Computed values

We ran r²SCAN on chlorine solute at the Σ9 (221)[1-10] coincidence-site-lattice symmetric tilt boundary in bcc tungsten (energetically preferred interstitial position, 0.90 nm² of boundary area per solute atom) (remark: this method missed its lab check) and found that its dopant or impurity segregation energy, bulk W substitutional site as zero (negative if trapped) is -2.66 eV.